Computed values

## SiOCH, modeled as methylated amorphous SiO2 with 2.8 Si-CH3 and 1.4 OH per nm², reaction C4H12NOSi* + H* → C4H13NOSi at a full inhibitor layer of bis(dimethylamino)dimethylsilane (bound by SiMe2(NMe2)2 + H* → SiC4H12N* + C2H7N; 0.7 per nm²), 1.45 nm² cell
ωB97M-V//r2SCAN+rVV10 results
remark: r2SCAN+rVV10 missed its lab check on layers' densities and losses; from a constrained structure, not a true saddle; one patch of a glass that a learned potential made; the products lie above the transition state; the saddle may be that of another motion; the slab may have a lower form
activation barrier: 5.75 eV

## zinc blende GaN with Zr on 6.25% of the cation sites and compensating vacancies on 2.08% of the cation sites, stress-free, one quasi-random Ga44Zr3N48 cell
DFT-LDA results
remark: the same calculation in HSE06 missed its lab check
computed band gap (counting any defect levels): 1.25 eV